{"compound": "rhombohedral La2Rh3Ga", "space_group": "R-3m", "method": "revTPSS", "density [g/cm³]": 9.79, "states at Fermi level [per eV per atom]": 0.41}